First-principles data

AM05 run on Hf3Rh2In3 (space group P31m), neutral In vacancy, 48-atom cell finished: density of states within about 0.4 eV of the Fermi energy = 0.503 states/eV per atom
r²SCAN+rVV10 run on Ti5Mn4Co (space group P4/mmm), neutral Ti vacancy defect (site 1 of 3), 40-atom supercell (remark: doubtful) finished: density of states within about 0.4 eV of the Fermi energy = 0.742 states/eV per atom, electron spin polarization in an energy window around EF = -36.26 %, total magnetic moment per cell = 16.91 μB, maximum local spin moment = 2.952 μB
DFT-r2SCAN run on LaPt2Zn2 (space group P2/m), Mg atom occupying a Zn lattice site, substitution level 1/12 finished: density of states within about 0.4 eV of the Fermi energy = 0.453 states/eV per atom
DFT (LDA) run on Sr2Au4Ga3Ge (space group C222), Zn substituting for Ga (4-fold site), 1 in 9 finished: density of states within about 0.4 eV of the Fermi energy = 0.415 states/eV per atom